rhombohedral Lu2 Ni3 Ru1 (R-3m), under biaxial strain of -3.6% in the (10-10) plane; PET-OMat-S (machine-learned potential); volume 14.7 Å³ per atom
triclinic Cd3 Hg3 S2 Se4 (P1); MACE-MPA-0 (machine-learned potential); volume 29.3 Å³ per atom
tetragonal Au1 In2 Pd1 (P4/mmm), external pressure of 5 GPa; PBEsol; volume 17.6 Å³ per atom
hexagonal Ge1 Ni2 (P6_3/mmc), under biaxial strain of -0.5% in the (11-20) plane; HSE06; volume 11.4 Å³ per atom
orthorhombic C3 Ge1 Si4 (Pmm2); MS-B86bl; volume 12.4 Å³ per atom
tetragonal Mo1 N1 Nb1 (P4/nmm); HSE06; volume 12.2 Å³ per atom
SrPb2SnTe4 (P4/mmm); optB88-vdW; volume 35.3 Å³ per atom
rhombohedral Hf1 Mg2 O6 Ti1 (R3), +0.75% strain applied along the [0001] axis; SevenNet-0 (machine-learned potential); volume 11.1 Å³ per atom
RbLi2H3 (I4/mmm); PBEsol; volume 12.8 Å³ per atom
tetragonal Cr5 Ta3 (P4/mmm); HSE06; volume 13.7 Å³ per atom
monoclinic B2 Ga2 Nb3 Ta1 (Cm); r2SCAN; volume 15.1 Å³ per atom
orthorhombic Al1 As1 Ga1 Sb1 (Pmm2); SG4; volume 25.6 Å³ per atom